Calculated properties

According to HSE06, with r²SCAN's spin-orbit correction, orthorhombic HgZnAsCl in Pna2₁ (wavelength: 355, thickness: 2000, diameter: 80, bias: 5, gap: HSE06, bands: semilocal) has a calculated bandgap of the photodiode absorber of 2.98 eV. At the r2SCAN level, orthorhombic Al₂SiO₅ in Cmcm shows a shear modulus of 129 GPa and a Young's modulus of 327 GPa. In the lab, Al2SiO5 (sillimanite, Pnma) shows a shear modulus of 95.1 GPa (single crystal, Voigt average from single-crystal constants, Brillouin scattering) and a Young's modulus of 235.9 GPa. According to Meep, on r²SCAN+rVV10 with the gap of HSE06, kyawthuite (bismuth antimonate) in C2/c has a polarization extinction ratio (PER) of the wire grid at 193 nm of 29.9 dB and a TM transmittance of the wire-grid polarizer at 193 nm of 25 %. According to r²SCAN+rVV10, trigonal ordered K₀.₅Na₀.₅ZnAs in P3̄m1 has an incompressibility of 39 GPa.